formula, case, functional, remark, avg. bond length (stretching bonds) [Å]
Q³ α-cristobalite SiO2(101) surface (4.9 SiOH nm⁻²), "band of the Si-O stretch of OH bonded to Si and Zn (one mode per cell) at the reacting site after the step Zn-O-H* + Hf(NMe2)4 → Zn-O-Hf(NMe2)3* + HNMe2 (earlier: ZnMe2 binds at O-H and loses Me as CH4, then H2O replaces the grafted group's Me with OH, releasing CH4), computational cell 1.6 nm² in area", PBEsol, the product may have lower forms, 1.676